DFT results

formula  symmetry  case  method  remark  result
HBr(ads) on Si0.5Ge0.5(100)-(2×1)-H, with two H per dimer, one on each atom  -  associative (non-dissociative) adsorption at 0.82 nm⁻²  r²SCAN+rVV10  one random arrangement of the alloy  deformation energy of the surface 0.01 eV; deformation energy of the adsorbate 0.00 eV; interaction energy of the deformed adsorbate and surface -0.21 eV; nonlocal dispersion term of the adsorption energy -0.13 eV; zero-point energy change on adsorption 0.02 eV; highest harmonic wavenumber of the adsorbate 2433 cm-1
Cd-doped tetragonal (P42/nmc) HfO2 with Cd on 9.38% of cation sites and compensating vacancies on 4.69% of O sites  -  stress-free, Hf29Cd3O61 SQS supercell, one configuration  r2SCAN  the same calculation in r2SCAN+rVV10 missed its lab check; the tetragonal cell is distorted, and is tetragonal only on average; linear only in small fields  mean static permittivity (at fixed strain) 29.6; lowest principal static permittivity (at fixed strain) 24.0; middle principal static permittivity (at fixed strain) 29.0; highest principal static permittivity (at fixed strain) 35.8
Si(001)-(2×1) with all other surface sites capped by H  -  reaction GeH3* → GeH* + H2(g) (elimination from an adsorbed fragment; the group's H leaves with one of its own H atoms) at the two atoms of one dimer (Si-GeH3 and Si-H), periodic surface cell, 2.36 nm²  rev-vdW-DF2//r²SCAN+rVV10  not checked against measurements; the surface rearranged as it relaxed  reaction energy (to the separated products) 1.21 eV; reaction energy (to the adsorbed products, before desorption) 1.17 eV; desorption energy of the gaseous product 0.04 eV
Ru(0001), with a quarter layer of O in hcp hollows (2×2)  -  reacted W(CO)6 (split into C5O5W (on Ru) and CO (on Ru)), coverage 0.99 per nm²  r²SCAN on r²SCAN+rVV10 geometries  other products may be lower  work function with the adsorbate 5.41 eV
reaction Ir(Me-amd)(CO)2(g) + SiH2Cl2(g) → IrSi(s) + 1/2 CH3CHNCH3(g) + 1/2 CH3NCCH2(g) + CH2NH(g) + 2 CO(g) + 2 HCl(g)  -  Me-amd: N,N'-dimethylacetamidinate  r²SCAN+rVV10//rev-vdW-DF2  this method missed its lab check, putting depositions too far uphill  electronic reaction energy 3.33 eV; reaction free energy with each gas at 1 bar (200 °C) 0.36 eV; reaction free energy with each gas at 1 bar (300 °C) -0.19 eV; reaction free energy with each gas at 1 bar (400 °C) -0.74 eV
H-adatom-decorated Nb_W in isolated 1L 2H-WSe2  -  -  r²SCAN+rVV10  the same atoms are lower as another defect; such values missed their lab check  transition level above valence band (0/-1) 1.82 eV; transition level below conduction band (0/-1) -0.11 eV; transition level relative to the vacuum level (0/-1) -3.53 eV
InGaZnO4  P2/m  Mn on Ga's site, Ga and Zn ordered in rows, charge +1, spin 3/2, about Cs symmetry, nucleus: Ga with 5 O at 1.86 to 2.17 Å, 3.36 Å from the atom with the most spin, mean of 2 alike  HSE06  the isotropic part lacks core polarization  principal ⁶⁹Ga hyperfine value (smallest in size) 20.3 MHz; principal ⁶⁹Ga hyperfine value (middle in size) 20.7 MHz; principal ⁶⁹Ga hyperfine value (largest in size) 24.5 MHz
Pca2₁ HfO2  -  lattice-matched to the polar phase's (111) plane under +1% biaxial strain, in its own preferred orientation by energy  PBEsol  not checked against measurements  energy relative to the polar Pca21 film 0.0 meV per formula unit
amorphous In-Ga-Zn oxide (In:Ga:Zn = 3:1:1)  -  O atom (bonded to 2 In and 1 Ga; 3.07 Å from the defect) at an O vacancy holding two H (charge +2; as one H on metal and a hydroxyl; the missing O was bonded to 2 In and 2 Zn; nearest metals In at 2.0 Å, Zn at 2.2 Å, In at 2.4 Å, Zn at 2.7 Å and Zn at 3.1 Å)  HSE06 on r²SCAN geometries  such values missed their lab check; a learned potential made the glass  quadrupole coupling C_Q of ¹⁷O 4.11 MHz
[Ce(H2O)8]^3+ + C5H7O2^- <=> [Ce(C5H7O2)(H2O)7]^2+ + H2O (aqueous)  -  ligand, in any protonation state: acetylacetonate  LC-ωPBE-D3(BJ)/SMD//B3LYP-D4 with no outer waters  the same calculation in ωB97M-V/SMD missed its lab check; the method's mean absolute error on like measurements is 8.8 log units  log10 of the binding constant at 25 °C 13.6
α-quartz SiO2(0001) with 9.7 geminal OH groups per nm²  -  etch step (*O)SiF3 + CF2(g) → SiF3-CF2-*O (CF2 inserting into the Si-O back bond; once the site has reacted with 1 HF), 1.44 nm^2 surface supercell  r²SCAN+rVV10  -  zero-point correction to the activation barrier (from the adsorbed state) 0.05 eV; zero-point correction to the transition-state energy (relative to the separated reactants) 0.10 eV; zero-point correction to the adsorption energy before reaction 0.04 eV; zero-point correction to the reaction energy (from the separated reactants to the product) 0.12 eV
the reaction N(CH3)2* → CH3NCH2* + H* on N-terminated ε-TaN(10-11)  -  -  RPBE//rev-vdW-DF2  not checked against measurements  reaction energy (each species adsorbed separately) -0.79 eV
a-Al2O3 on a-InGaZnO4  -  added Cl atom (bonded to 3 Al at 2.26 to 2.44 Å; 5.2 Å into the amorphous Al2O3 from the interface) at an O vacancy with added Cl (charge +1; 5.2 Å into the amorphous Al2O3 from the interface) in a stack  HSE06  one small model of the interface  intrinsic-atomic-orbital (IAO) charge of Cl (ground state) -0.07 e
rutile TiO2 codoped with 1 Al_Ti and 1 Ta_Ti per 8 f.u.  -  most stable configuration found, (101)-oriented film pseudomorphic on RuO2, P1 symmetry, axes of the ideal rutile cell  PBEsol  not checked against measurements; for one orientation of the dopants  lattice constant a 4.611 Å; lattice constant b 4.466 Å; lattice constant c 2.961 Å; volume per formula unit 30.49 Å³; largest deviation of a cell angle from 90° 1.1 degrees
Zr2Ni2Sn  P4/mbm  r2SCAN structure  r²SCAN + SOC + Boltzmann transport with a constant relaxation time  the same calculation in r2SCAN missed its lab check on Hall coefficients for a constant mean free path; the mean Hall coefficient's sign depends on the scattering that is assumed; so anisotropic that a polycrystal's value can lie far from the mean  ordinary weak-field Hall coefficient at 295 K (negative if electron-like) (field along a) 0.998 ×10⁻¹⁰ m³/C; ordinary weak-field Hall coefficient at 295 K (negative if electron-like) (field along c) -4.55 ×10⁻¹⁰ m³/C; ordinary weak-field Hall coefficient at 295 K (negative if electron-like) (averaged over directions) -0.852 ×10⁻¹⁰ m³/C
GaAs (001) (beta2(2x4) reconstruction, otherwise clean)  -  reaction PH2* → PH* + H* (decomposition of an adsorbed fragment; the group's H moves to a surface As atom that is three or more bonds from its site, and its P atom bonds to a surface Ga atom that is two bonds from its site) at a threefold atom at the trench's edge and the dimer atom that it bears (Ga-PH2 and As-H), periodic surface cell, 2.55 nm²  HSE06-D3(BJ)//r²SCAN+rVV10  r2SCAN+rVV10 missed its lab check on barriers  activation barrier 1.00 eV; reverse barrier 0.21 eV
cleavage of the Si–N bond of the silicon nitride cluster model Si(NH2)2(OH)-NHSiH3 by H3PO4 in aqueous solution  -  1 M etchant, 3 more waters treated explicitly, associative channel  B3LYP-D4/C-PCM  this method missed its lab check; probably overstates the barrier, as another protonated group would leave first; ωB97M-V's Si-N barriers are far below those from measured etch rates  Gibbs energy rise at 25 °C (between the two points that set ωB97M-V's barrier) 52.1 kJ/mol
wurtzite AlN co-doped with Mg (8.33% of cation sites) and Si (8.33% of cation sites)  -  stress-free, Al40Mg4Si4N48 SQS supercell, one configuration  r2SCAN  not checked against measurements  lattice constant a 3.113 Å; lattice constant c 4.990 Å
dissociation of adsorbed P2 to 2 adsorbed P atoms on the Si termination of tetragonal WSi2(112)  -  -  rev-vdW-DF2  not checked against measurements; the surface itself rearranges  reaction energy (each species adsorbed separately) -0.29 eV
CO2 adsorbed on Rh(111) precovered with 11.9 F per nm²  -  1.01 nm² cell  r²SCAN+rVV10//rev-vdW-DF2  the same calculation in rev-vdW-DF2 missed its lab check on clean surfaces; the slab's lower magnetic state isn't used; it binds differently on the clean surface  change in adsorption energy from the clean surface (positive if weaker) -0.30 eV
bare Mo(110)  -  O atom (in CO; bonded to C, and to Mo of the surface) of reacted COS (split into CO (on Mo) and S (on Mo)), coverage 0.89 per nm²  PBEsol ΔSCF on r²SCAN+rVV10 geometries  its lab check passed, but had no case like this; other products may be lower  core-level O 1s binding energy (from the Fermi level, calibrated to one measured line) 531.10 eV
gas-phase reaction ZrF3 → ZrF2 + F  -  -  a collision-limit estimate on r²SCAN-D4//PBE0-D3(BJ)  not checked against measurements; a ground state's spin is unsure  log10 of an upper bound on the high-pressure rate constant in s⁻¹ (200 °C) -56.8; log10 of an upper bound on the high-pressure rate constant in s⁻¹ (300 °C) -43.9; log10 of an upper bound on the high-pressure rate constant in s⁻¹ (400 °C) -34.9
I4/mmm Pt2Si(112) with one adsorbed Cl atom per cell  -  surface cell area 137 Å²  r²SCAN + Boltzmann transport  this method missed its lab check on pure metals  diffuseness 1 - p of electron scattering (share of drift momentum lost, 0 if specular) 0.835; added resistivity times thickness per surface of a thick film (averaged over current directions) 25.05 μΩ cm nm; added resistivity times thickness per surface of a thick film (current along [11-1]) 20.93 μΩ cm nm; added resistivity times thickness per surface of a thick film (current along [1-10]) 29.14 μΩ cm nm; diffuse-scattering cross-section per defect 6.4 Å²; rise in resistivity times thickness over the clean surface's, scaled to one defect per nm² 1.91 μΩ cm nm
W(110) surface reaction H* + Zn(C2H5)* → C2H6* + Zn*  -  -  rev-vdW-DF2  a lower path, on which other bonds change too, may exist  Zn-C distance in the transition state (breaking bond) 2.25 Å; C-H distance in the transition state (forming bond) 1.61 Å; magnitude of the transition state's imaginary frequency (rigid slab) 1282 cm-1; net Bader charge on the adsorbate in the transition state -0.15 e; zero-point correction to the forward barrier -0.08 eV
(N2)_i in a-GaZnO (Ga:Zn = 5:1)  -  void-edge site that at charge 0 holds an end-on N2 molecule, distal N not bonded to a metal, proximal N 2.27 Å from Ga, Fermi energy at the conduction band bottom, N2 gas as reference  HSE06 (relaxed in HSE06)  a learned potential made the glass; not checked against measurements; without dispersion; one site in one model  formation energy (charge 0) 1.24 eV
extra O atom at an interstitial site near the amorphous HfO2/amorphous SiO2 interface  -  2.2 Å into the amorphous SiO2 from interface 2, bonded to 1 O + 1 Si at charge 0, bonded to 1 Hf + 1 Si at charge -2  r2SCAN  one site in one model; includes a wider rearrangement of the stack; the defect moves or rebonds away from this site; not converged with the cell's size; the same calculation in HSE06 missed its lab check  effective correlation energy U (charge -1) -0.30 eV
product complex of the gas-phase reaction Hf(CH3CH(CH3)O)4 + SiH3OH → Hf(CH3CH(CH3)O)3(OSiH3) + CH3CH(CH3)OH  -  singlet; second reactant: a molecular model of a lone silanol, in its smallest model; surface modeled: silica  ωB97X-D3(BJ)  -  Hf-O distance (bond that the reaction breaks) 2.34 Å; Hf-O Mayer bond order (bond that the reaction breaks) 0.33; H-O distance (bond that the reaction breaks) 2.20 Å; H-O Mayer bond order (bond that the reaction breaks) 0.02; Hf-O distance (bond that the reaction forms) 2.03 Å; Hf-O Mayer bond order (bond that the reaction forms) 0.76
beryllium-doped anatase TiO2 (8 f.u. cell, 1 Ti → Be, 1 additional Be inserted interstitially)  -  lowest-energy configuration found, relaxed to zero stress, space group P1, parent anatase axes with a ≤ b, single domain at 0 K and constant strain  PBEsol  the same calculation in r2SCAN+rVV10 missed its lab check; the cell is polar, so this may be a frozen ferroelectric's response  mean static permittivity 46.7; static permittivity along a 57.9; static permittivity along b 58.7; static permittivity along c 23.5
Ti(NMe2)4 adsorbed on β-Si3N4(0001) with 6.0 OH and 6.0 NH per nm²  -  associative (non-dissociative) adsorption at 0.67 nm⁻²  HSE06-D3//r²SCAN+rVV10  not checked against measurements; the surface is metastable, as it has a lower form; at best metastable, as a reacted form is lower in r2SCAN+rVV10  adsorption energy (negative if bound) -0.99 eV
gas-phase dissociation InMe2(OSiMe3) → InMe2 + OSiMe3  -  -  r²SCAN-D4//ωB97X-D3(BJ)  not checked against measurements  bond dissociation energy at 0 K 3.99 eV
N on O's site in amorphous In-Zn oxide (In:Zn = 2:1)  -  at an O site originally bonded to In at 2.13 Å, In at 2.17 Å, In at 2.18 Å, In at 2.24 Å, Fermi level at the conduction band minimum, against ½N2 and ½O2  HISS  a learned potential made the glass; not checked against measurements, and a related check on crystals missed; one site in one model  formation energy (charge +1) 5.28 eV; formation energy (charge -1) 4.17 eV
α-Al2O3  R-3c  Ga on Al's site, net spin 1 μB at charge -1 and 0 μB at charge -2  HSE06  one charge is never the lowest (negative U); such barriers missed their lab check, and real ones can be far lower  classical capture barrier from the configuration-coordinate curves (electron capture at charge -1) 0.08 eV; Marcus capture barrier (electron capture at charge -1) 0.07 eV